Calculated properties

At the r2SCAN level, ordered Al₀.₅In₀.₁₂₅Ga₀.₃₇₅N (No. 8) shows an alloy formation enthalpy from the P3m1 parent compounds AlGaN₂ and AlInN₂ of 10.25 meV per atom.